Computed values

Calculations on MnFe3 in P4/mmm (biaxially strained by +2% in the (110) plane, cell otherwise fixed) with rSCAN yield a magnetization M of 2.83 μB per atom.
Calculations on CoAl (cobalt aluminide) in R-3m with PBE yield a magnetization M of 0.34 μB per atom.
Calculations on YMn2Sb2 in P-3m1 (at 6 GPa) with PBE yield a magnetization M of 0.00 μB per atom.
With LDA, we obtain for B20 MnSi in P213 a magnetization M of 0.34 μB per atom. Measurements on MnSi (P213) find a saturation moment per atom of 0.2 μB (B20, spontaneous moment per Mn; helimagnetic in zero field).
With PW91, we obtain for YScFe4 in F-43m a magnetization M of 0.98 μB per atom.
Calculations on MnTa2NbO8 in Imm2 with HSE06 (remark: not the ground state) yield a magnetization M of 0.33 μB per atom.
With LAK, we obtain for FeCo2Pt in P-6m2 (in the FeCo2Ni lattice) a magnetization M of 1.61 μB per atom.
Calculations on Mg2LaNi9 in R-3m (+0.5% (0001) biaxial strain) with optB88-vdW (remark: doubtful) yield a magnetization M of 0.15 μB per atom.
With r²SCAN, we obtain for MnFeNi4O8 in F-43m a magnetization M of 1.07 μB per atom.
Calculations on AgNi in P3m1 (in the AgCu lattice) with vdW-DF-cx yield a magnetization M of 0.27 μB per atom.
Calculations on Hf3VS8 in P2/m (-2% [010] uniaxial strain) with PBE yield a magnetization M of 0.08 μB per atom.
Calculations on MnFeCo2Ni4 in Pmm2 with RPBE yield a magnetization M of 1.48 μB per atom.